DFT results

Q: What does DFT (r2SCAN) give for Cs2TaVCl12 in P2/m?
A: The ΔH_mix relative to CsVCl6 (C2/m) and CsTaCl6 (C2/m) is 1.113 meV/atom.